According to r2SCAN, from the Fermi surface, rhombohedral NbHfC₂ (space group R3̄m, No. 166) has an average plasma frequency ω_p of 5.84 eV.
At the r2SCAN level, monoclinic Hf₁₈MgLi₅N₂₄ (space group Cm, No. 8) shows a minimum plasma energy over polarizations of 3.27 eV, a ratio of the two largest principal plasma energies (smaller/larger) of 0.77, an α_sol (flat surface) of 53 %, a visible light transmittance of a film 10 nm thick of 82 %, a localized surface plasmon resonance quality factor −ε_1/ε_2 at 633 nm of 0.10 and a reflectance (633 nm) of 27 %.
At the r2SCAN level, orthorhombic Co₅Mn₆Ge (space group Cmmm, No. 65) shows a magnetic moment of 2.21 μ_B/atom.
According to r2SCAN, tetragonal GaLiAs₄(100) surface (space group P4₁, No. 76) has a WF of 4.65 eV.